Calculated properties

TlCeCoF6 (P-31c) by r²SCAN+U -> energy offset ΔE to the next same-spin valence band 0.00 eV, splitting between the highest spin-up and highest spin-down valence states 1.84 eV
MgCu5Au6 (Immm) by r2SCAN meta-GGA -> R at λ = 450 nm 50 %, R at λ = 550 nm 64 %, R at λ = 633 nm 79 %, R at λ = 650 nm 82 %
W4Cr9 (R-3m) by r2SCAN meta-GGA (remark: metallic, and in good metals electrons carry most of the heat) -> K/G 2.52, longitudinal sound velocity 5.85 km s⁻¹, shear wave velocity 2.98 km s⁻¹, mean sound speed 3.34 km s⁻¹, Debye temperature 423 K, lower limit of lattice thermal conductivity 1.2 W m⁻¹ K⁻¹
TlLa(SO4)2 (R-3m) by r²SCAN shifted to the HSE06 gap -> ordinary index n_o at 589 nm (E ⊥ c) 1.75, refractive index n in the crystallographic c direction at λ = 589 nm 1.74
K4NaHg3F12 (Im-3m) by r2SCAN meta-GGA -> PDOS(E_F) of mercury 5d orbitals per eV per atom of Hg 0.61, PDOS(E_F) of fluorine 2p orbitals per eV per atom of F 0.27
Cu2Pd3O8 (C2/m) by r²SCAN+U -> total magnetic moment per atom 0.00 Bohr magnetons per atom
Pr2MoC2 (P42/mnm) by r2SCAN meta-GGA -> G-modulus 65.2 GPa, Young's modulus 167 GPa, Poisson's ratio σ 0.28, calculated density 7.42 g/cc, bulk modulus 124 GPa, universal elastic anisotropy (A_U) 0.15
C6H8AuCl5N4 (C2/c) by r²SCAN+rVV10 -> calculated spin-orbit-corrected direct band-gap energy 2.02 eV